| crystal | space group | system | functional | remark | site energy (2.8 Å from the fault's middle towards the anion face, beside 4 P) [eV] |
|---|---|---|---|---|---|
| GaP | F-43m | interstitial Li at the coherent twin boundary on (111), a rotation twin, charge +1, relative to its lowest site in the bulk on the polar fault's lower-energy side | PBEsol on rescaled r²SCAN geometries (VASP) | not checked against measurements; a relaxation didn't converge; uncertain by about 0.005 eV from the potential step across the fault | -0.012 |